DFT results

ZnRhSb (F-43m) / r²SCAN / lattice constant a: 6.077 Å
Mn2TiS6 (P-3m1) / r2SCAN+rVV10 / lattice constant a: 3.379 Å / lattice constant c: 16.91 Å
VCuMgO4 (Cmcm), Hf atom occupying a vanadium lattice site, 1 in 4 / r²SCAN / lattice constant a: 5.747 Å / lattice constant b: 8.675 Å / lattice constant c: 6.383 Å / mean distance from the doped site to its 4 nearest neighbours: 1.938 Å / change in volume per atom: 3.645 %
Cd3BeMg2Te6 (P3m1) / HSE06 / lattice constant a: 4.505 Å / lattice constant c: 22.29 Å